[GGA-PBEsol] ordered Sc₀.₅Al₀.₅N in R3̄m, (112̄0)-oriented surface, 4.5-Å-thick slab: mean nearest-neighbour (NN) spacing = 2.014 Å, geometric slab thickness excluding atomic radii = 3.107 Å, minimum interatomic distance = 1.934 Å
[r²SCAN] Na3VO4 in I-42m, (100) surface, 7.5 Å film: VBM depth below vacuum = 5.77 eV
[PET-MAD-S 1.6 (machine-learned potential)] TaNbCN in R3m, neutral carbon antisite on the nitrogen site (C_N), 28-atom host supercell, chemical potentials taken from the elemental phases: ΔE_f = 1.05 eV
[PET-MAD-S 1.6 (machine-learned potential)] wurtzite aluminum nitride in P6₃mc: formation energy = -1.65 eV/atom; vs observed: formation enthalpy -1.66 eV/atom (298 K)